Simulation summary

r2SCAN+rVV10 gives a substitutional Be impurity at the Mo site (BeMo) in alpha-MoTe2 (remark: the spin is unsure) a unpaired electrons (charge -2) of 2 and a local moment on the Be atom (charge -2, in its PAW sphere) of 0.02 μB.
r2SCAN+rVV10 gives the Mn interstitial (Mn_i) in zinc blende GaSb (F-43m) (remark: a lower state may be missing) a unpaired electrons (charge +2) of 5 and a unpaired electrons (charge +1) of 4.
DFT-r2SCAN predicts that interstitial Ru in Al8SbAs7 (F-43m) (an ordered alloy) (remark: the spin is unsure; a lower state may be missing) has a unpaired electrons (charge +2) of 0.0, a unpaired electrons (charge +1) of 1, a unpaired electrons (charge 0) of 2, a local moment on the Ru atom (charge +1, in its PAW sphere) of 0.80 μB and a local moment on the Ru atom (charge 0, in its PAW sphere) of 1.48 μB.
DFT-r2SCAN gives a substitutional Ge impurity at the S site (GeS) in zinc blende ZnS (F-43m) (remark: the spin is unsure) a unpaired electrons (charge +4) of 0.0, a unpaired electrons (charge +2) of 0.0, a unpaired electrons (charge 0) of 2, a unpaired electrons (charge -1) of 1 and a unpaired electrons (charge -2) of 0.0.
DFT-r2SCAN predicts that interstitial N in Zn4SeS3 (P-43m) (an ordered alloy) (remark: the spin is unsure; a lower state may be missing) has a unpaired electrons (charge +1) of 2, a unpaired electrons (charge 0) of 1, a unpaired electrons (charge -1) of 0.0, a local moment on the N atom (charge +1, in its PAW sphere) of 0.64 μB and a local moment on the N atom (charge 0, in its PAW sphere) of 0.48 μB.
DFT-r2SCAN gives a substitutional Sc impurity at the C site (ScC) in orthorhombic Si2CN4 (Aea2) a unpaired electrons (charge +3) of 0.0, a unpaired electrons (charge +2) of 1, a unpaired electrons (charge +1) of 0.0, a unpaired electrons (charge 0) of 1, a unpaired electrons (charge -1) of 0.0 and a unpaired electrons (charge -2) of 1.
r2SCAN+rVV10 predicts that the W interstitial (W_i) in clausthalite (PbSe) (remark: the spin is unsure; a lower state may be missing) has a unpaired electrons (charge +4) of 2, a unpaired electrons (charge +3) of 3, a local moment on the W atom (charge +4, in its PAW sphere) of 1.48 μB and a local moment on the W atom (charge +3, in its PAW sphere) of 1.90 μB.
DFT-r2SCAN gives the C interstitial (C_i) in ZrHfO4 (P-1) (atomically ordered alloy) (remark: the spin is unsure; a lower state may be missing) a unpaired electrons (charge -2) of 0.0.
DFT-r2SCAN predicts that Ta on Mg's site in MgZn3Se4 (P-43m) (an ordered alloy) (remark: the spin is unsure) has a unpaired electrons (charge +3) of 0.0, a unpaired electrons (charge +2) of 1, a unpaired electrons (charge +1) of 2, a local moment on the Ta atom (charge +2, in its PAW sphere) of 0.68 μB and a local moment on the Ta atom (charge +1, in its PAW sphere) of 1.29 μB.
DFT-r2SCAN predicts that a substitutional Li impurity at the Zr site (LiZr) in polar orthorhombic ZrO2 has a unpaired electrons (charge +2) of 1 and a local moment on the Li atom (charge +2, in its PAW sphere) of 0.00 μB.
DFT-r2SCAN predicts that a substitutional N impurity at the O site (NO) in bixbyite In2O3 (remark: the spin is unsure) has a unpaired electrons (charge +5) of 0.0.
DFT-r2SCAN gives As on O's site in α-Al2O3 (R-3c) a unpaired electrons (charge +4) of 1.
DFT-r2SCAN gives a substitutional Pb impurity at the Cd site (PbCd) in zinc blende CdS (F-43m) a unpaired electrons (charge +2) of 0.0, a unpaired electrons (charge +1) of 1, a unpaired electrons (charge 0) of 0.0 and a local moment on the Pb atom (charge +1, in its PAW sphere) of 0.11 μB.
DFT-r2SCAN predicts that a substitutional C impurity at the O site (CO) in tetragonal ZrSiO4 (I41/amd) (remark: the spin is unsure) has a unpaired electrons (charge +6) of 0.0, a unpaired electrons (charge +4) of 0.0, a unpaired electrons (charge +2) of 0.0, a unpaired electrons (charge +1) of 1, a unpaired electrons (charge 0) of 2 and a unpaired electrons (charge -1) of 1.
DFT-r2SCAN predicts that a substitutional Ag impurity at the Y site (AgY) in trigonal YOF (remark: a lower state may be missing; the spin is unsure) has a unpaired electrons (charge -4) of 0.0.